DFT results

Mo<sub>2</sub>TaTi [P4/mmm] | DFT-PBE | elastic modulus C<sub>13</sub>: 158.1 GPa | elastic modulus C<sub>33</sub>: 268.3 GPa | elastic modulus C<sub>44</sub>: 23.38 GPa | direction-averaged Drude plasma frequency: 7.521 eV | Drude ħω_p (ab-plane component): 7.510 eV | Drude ħω_p (c-axis component): 7.542 eV
HfAl<sub>2</sub>SrO<sub>6</sub> [P4/mmm] | DFT-PBE | elastic modulus C<sub>13</sub>: 106.4 GPa | elastic modulus C<sub>33</sub>: 350.2 GPa | elastic modulus C<sub>44</sub>: 141.6 GPa | ν<sub>VRH</sub>: 0.224 | polycrystalline longitudinal sound velocity: 7.390 km/s | transverse elastic wave velocity in the polycrystal: 4.408 km/s
AlYN<sub>2</sub> [P-6m2] | DFT-PBE | elastic modulus C<sub>13</sub>: 81.56 GPa | elastic modulus C<sub>33</sub>: 269.2 GPa | elastic modulus C<sub>44</sub>: 114.5 GPa | ν<sub>VRH</sub>: 0.340
Al<sub>4</sub>TeSe<sub>2</sub>S [P3m1] | PBE+D3(BJ) | elastic modulus C<sub>13</sub>: 9.90 GPa | elastic modulus C<sub>33</sub>: 36.65 GPa | elastic modulus C<sub>44</sub>: 8.75 GPa
ZrHfGeO<sub>6</sub> [P3m1] | DFT-PBE | elastic modulus C<sub>13</sub>: 199.8 GPa | elastic modulus C<sub>33</sub>: 264.5 GPa | elastic modulus C<sub>44</sub>: 173.2 GPa | ν<sub>VRH</sub>: 0.353 | polycrystalline longitudinal sound velocity: 6.472 km/s | transverse elastic wave velocity in the polycrystal: 3.087 km/s
Ga<sub>4</sub>TeSe<sub>2</sub>S [P3m1] | PBE+D3(BJ) | elastic modulus C<sub>13</sub>: 10.58 GPa | elastic modulus C<sub>33</sub>: 37.28 GPa | elastic modulus C<sub>44</sub>: 9.61 GPa | ν<sub>VRH</sub>: 0.244
epsilon-iron | DFT-PBE | elastic modulus C<sub>13</sub>: 148.5 GPa | elastic modulus C<sub>33</sub>: 611.4 GPa | elastic modulus C<sub>44</sub>: 170.7 GPa
TaNbGe<sub>2</sub> [P4/mmm] | DFT-PBE | elastic modulus C<sub>13</sub>: 45.16 GPa | elastic modulus C<sub>33</sub>: 350.3 GPa | elastic modulus C<sub>44</sub>: 25.53 GPa | ν<sub>VRH</sub>: 0.328 | polycrystalline longitudinal sound velocity: 4.842 km/s | transverse elastic wave velocity in the polycrystal: 2.451 km/s
SnSi<sub>9</sub> [I-4] | GFN1-xTB (tight binding) | elastic modulus C<sub>13</sub>: 65.10 GPa | elastic modulus C<sub>33</sub>: 128.8 GPa | elastic modulus C<sub>44</sub>: 54.00 GPa | ν<sub>VRH</sub>: 0.284 | Vickers hardness predicted by an empirical model: 6.560 GPa | polycrystalline longitudinal sound velocity: 7.275 km/s
ZnCdMgS<sub>3</sub> [P3m1] | DFT-PBE | elastic modulus C<sub>13</sub>: 38.65 GPa | elastic modulus C<sub>33</sub>: 105.4 GPa | elastic modulus C<sub>44</sub>: 17.99 GPa | ν<sub>VRH</sub>: 0.338 | polycrystalline longitudinal sound velocity: 4.921 km/s | transverse elastic wave velocity in the polycrystal: 2.437 km/s
AuCuI2 [P3m1] | WC | elastic modulus C<sub>13</sub>: 35.13 GPa | elastic modulus C<sub>33</sub>: 66.63 GPa | elastic modulus C<sub>44</sub>: 7.77 GPa
Al<sub>3</sub>InO<sub>6</sub> [R3] | DFT-PBEsol | elastic modulus C<sub>13</sub>: 111.7 GPa | elastic modulus C<sub>33</sub>: 354.7 GPa | elastic modulus C<sub>44</sub>: 105.1 GPa | ν<sub>VRH</sub>: 0.269 | polycrystalline longitudinal sound velocity: 8.501 km/s | transverse elastic wave velocity in the polycrystal: 4.776 km/s
Co<sub>2</sub>RuTa [P4/mmm] | DFT-PBEsol | elastic modulus C<sub>13</sub>: 203.9 GPa | elastic modulus C<sub>33</sub>: 411.9 GPa | elastic modulus C<sub>44</sub>: 188.2 GPa | direction-averaged Drude plasma frequency: 5.272 eV | Drude ħω_p (ab-plane component): 5.049 eV | Drude ħω_p (c-axis component): 5.692 eV
Al<sub>3</sub>Ga<sub>2</sub>InP<sub>6</sub> [P31m] | DFT-PBE | elastic modulus C<sub>13</sub>: 34.50 GPa | elastic modulus C<sub>33</sub>: 163.4 GPa | elastic modulus C<sub>44</sub>: 37.20 GPa | ν<sub>VRH</sub>: 0.254 | Vickers hardness predicted by an empirical model: 6.819 GPa | polycrystalline longitudinal sound velocity: 6.427 km/s
ZrHfS<sub>4</sub> [P3m1] | r²SCAN+D3(BJ) | elastic modulus C<sub>13</sub>: 9.38 GPa | elastic modulus C<sub>33</sub>: 36.32 GPa | elastic modulus C<sub>44</sub>: 7.02 GPa | ν<sub>VRH</sub>: 0.246
PdCd [P-6m2], on the lattice of AgCd | DFT-PBE | elastic modulus C<sub>13</sub>: 45.11 GPa | elastic modulus C<sub>33</sub>: 107.7 GPa | elastic modulus C<sub>44</sub>: 21.07 GPa | ν<sub>VRH</sub>: 0.341 | polycrystalline longitudinal sound velocity: 3.050 km/s | transverse elastic wave velocity in the polycrystal: 1.500 km/s
indium monosulfide [P6<sub>3</sub>/mmc] | PBE+D3(BJ) | elastic modulus C<sub>13</sub>: 13.40 GPa | elastic modulus C<sub>33</sub>: 37.73 GPa | elastic modulus C<sub>44</sub>: 9.78 GPa
InGa2PAs2 [I-4m2] | DFT (LDA) | elastic modulus C<sub>13</sub>: 53.76 GPa | elastic modulus C<sub>33</sub>: 112.2 GPa | elastic modulus C<sub>44</sub>: 50.43 GPa | ν<sub>VRH</sub>: 0.266 | Vickers hardness predicted by an empirical model: 6.072 GPa | polycrystalline longitudinal sound velocity: 4.908 km/s
ZrSi<sub>4</sub>C<sub>5</sub> [I-4] | DFT-PBEsol | elastic modulus C<sub>13</sub>: 152.0 GPa | elastic modulus C<sub>33</sub>: 310.4 GPa | elastic modulus C<sub>44</sub>: 124.4 GPa | ν<sub>VRH</sub>: 0.288 | polycrystalline longitudinal sound velocity: 9.271 km/s | transverse elastic wave velocity in the polycrystal: 5.055 km/s
MoZrC<sub>2</sub> [P4/mmm], on the lattice of TaMoC2 | DFT-r2SCAN | elastic modulus C<sub>13</sub>: 155.1 GPa | elastic modulus C<sub>33</sub>: 771.0 GPa | elastic modulus C<sub>44</sub>: 183.0 GPa | ν<sub>VRH</sub>: 0.251 | polycrystalline longitudinal sound velocity: 9.052 km/s | transverse elastic wave velocity in the polycrystal: 5.221 km/s
ZnCdTe<sub>2</sub> [P3m1] | PBEsol+D3 | elastic modulus C<sub>13</sub>: 36.85 GPa | elastic modulus C<sub>33</sub>: 88.96 GPa | elastic modulus C<sub>44</sub>: 14.27 GPa | ν<sub>VRH</sub>: 0.357 | polycrystalline longitudinal sound velocity: 3.535 km/s | transverse elastic wave velocity in the polycrystal: 1.666 km/s
Sn<sub>2</sub>CGe [P-4m2] | DFT-PBEsol | elastic modulus C<sub>13</sub>: 57.95 GPa | elastic modulus C<sub>33</sub>: 119.6 GPa | elastic modulus C<sub>44</sub>: 50.22 GPa | ν<sub>VRH</sub>: 0.291 | Vickers hardness predicted by an empirical model: 5.721 GPa | polycrystalline longitudinal sound velocity: 4.564 km/s
NiTiSi<sub>2</sub> [P4/mmm] | DFT-PBEsol | elastic modulus C<sub>13</sub>: 118.2 GPa | elastic modulus C<sub>33</sub>: 282.6 GPa | elastic modulus C<sub>44</sub>: 52.60 GPa | ν<sub>VRH</sub>: 0.363
AlGa<sub>5</sub>N<sub>6</sub> [R3] | DFT-r2SCAN | elastic modulus C<sub>13</sub>: 96.37 GPa | elastic modulus C<sub>33</sub>: 403.3 GPa | elastic modulus C<sub>44</sub>: 100.8 GPa | ν<sub>VRH</sub>: 0.255 | Vickers hardness predicted by an empirical model: 17.66 GPa | polycrystalline longitudinal sound velocity: 7.914 km/s
Sc<sub>2</sub>Ge<sub>2</sub>Se<sub>5</sub> [P-3m1] | DFT (LDA) | elastic modulus C<sub>13</sub>: 21.51 GPa | elastic modulus C<sub>33</sub>: 62.56 GPa | elastic modulus C<sub>44</sub>: 15.57 GPa
ZrTaC2 [P4/mmm] | DFT-r2SCAN | elastic modulus C<sub>13</sub>: 123.3 GPa | elastic modulus C<sub>33</sub>: 608.2 GPa | elastic modulus C<sub>44</sub>: 189.2 GPa | ν<sub>VRH</sub>: 0.208 | polycrystalline longitudinal sound velocity: 7.364 km/s | transverse elastic wave velocity in the polycrystal: 4.473 km/s
NiPtRu<sub>2</sub> [P4/mmm] | DFT-PBEsol | elastic modulus C<sub>13</sub>: 240.4 GPa | elastic modulus C<sub>33</sub>: 420.3 GPa | elastic modulus C<sub>44</sub>: 195.0 GPa | ν<sub>VRH</sub>: 0.298 | polycrystalline longitudinal sound velocity: 5.813 km/s | transverse elastic wave velocity in the polycrystal: 3.118 km/s
MgInAlO4 [R3m] | DFT-PBEsol | elastic modulus C<sub>13</sub>: 109.4 GPa | elastic modulus C<sub>33</sub>: 258.8 GPa | elastic modulus C<sub>44</sub>: 71.54 GPa | ν<sub>VRH</sub>: 0.317 | polycrystalline longitudinal sound velocity: 7.215 km/s | transverse elastic wave velocity in the polycrystal: 3.736 km/s
bct tin [I4/mmm] | DFT-r2SCAN | elastic modulus C<sub>13</sub>: 48.26 GPa | elastic modulus C<sub>33</sub>: 79.83 GPa | elastic modulus C<sub>44</sub>: 6.45 GPa | ν<sub>VRH</sub>: 0.400 | polycrystalline longitudinal sound velocity: 3.008 km/s | transverse elastic wave velocity in the polycrystal: 1.227 km/s; vs observed: Sn (I41/amd): transverse speed of sound 1.7 km/s (approximate); Sn (beta (white tin), I41/amd): Poisson's ratio 0.33; Sn (phase not stated): longitudinal speed of sound 3.32 km/s (plate (bulk) velocity)
Al2PAs [R3m] | DFT-PBEsol | elastic modulus C<sub>13</sub>: 39.29 GPa | elastic modulus C<sub>33</sub>: 149.4 GPa | elastic modulus C<sub>44</sub>: 37.16 GPa
Zn<sub>2</sub>SeTe [P3m1] | DFT-PBEsol | elastic modulus C<sub>13</sub>: 32.43 GPa | elastic modulus C<sub>33</sub>: 110.7 GPa | elastic modulus C<sub>44</sub>: 20.89 GPa
Y2ScAlN4 [I4/mmm] | DFT-PBE | elastic modulus C<sub>13</sub>: 99.33 GPa | elastic modulus C<sub>33</sub>: 342.2 GPa | elastic modulus C<sub>44</sub>: 138.5 GPa